We ran B3LYP-D4/C-PCM on the fourth transition state in the aqueous cleavage of the B-O bond of B(OH)2-OSi(OH)3 (a cluster model of borosilicate glass) by water (2 further explicit waters, in pure water, associative path; at this point: B-O breaks and H transfer) and found that its B-O distance (bond to the leaving group) is 1.615 Å and its magnitude of the imaginary frequency is 546 cm-1.